TlSe-type InGaSe2 (I4/mcm) / r2SCAN+rVV10 / unscreened plasma energy of free electrons 1.69 eV / least unscreened plasma energy over polarisations 1.34 eV / lowest plasmon 14.64 eV / sunlight absorbed by an opaque piece 68 % / daylight through a 10 nm film 54 % / width of hyperbolic range 0.00 eV